amorphous InGaZnO4 generated with a cooling rate of 270 K/ps, Ga atom (neighbours O at 1.92, 1.93, 2.01, 2.15 and 2.33 Å; H at 1.67 Å; nearest metal Ga at 2.83 Å; 1.67 Å from the defect) at an O vacancy holding one H (charge +1; as H on metal; the missing O was bonded to 1 In, 1 Ga and 2 Zn; nearest metals Ga at 1.9 Å, In at 2.2 Å, Zn at 2.3 Å, Zn at 2.5 Å and Zn at 3.6 Å) by LAK ΔSCF on r²SCAN geometries (remark: not checked against measurements; a learned potential made the glass; includes a lasting rearrangement of the glass; without the cell's charged background, about 0.2 eV higher per unit of positive charge) -> core-level Ga 2p binding-energy shift (relative to its element's mean in the defect-free film) -0.09 eV